Simulation summary

formula; system; theory; remark; binding energy of occupied level 7 counted down from the HOMO, degenerate levels counted once [eV]; binding energy of occupied level 8 counted down from the HOMO, degenerate levels counted once [eV]; binding energy of occupied level 9 counted down from the HOMO, degenerate levels counted once [eV]; binding energy of occupied level 10 counted down from the HOMO, degenerate levels counted once [eV]; binding energy of occupied level 11 counted down from the HOMO, degenerate levels counted once [eV]; binding energy of occupied level 12 counted down from the HOMO, degenerate levels counted once [eV]
gaseous Hf(MeCp)2Me(OMe); name: methoxo(methyl)bis(methylcyclopentadienyl)hafnium; G0W0@ωB97X-D3(BJ)//ωB97X-D3(BJ); not checked against measurements; 12.6; 12.8; 13.4; 13.6; 14.4; 14.6